Calculated properties

We ran PET-OMAD-S (machine-learned potential) on Hf4 Mo1 Se8 Te2 in P3m1, #156 (remark: doubtful: it includes the strain energy of another functional's geometry) and found that its E_f is -1.0 eV per atom.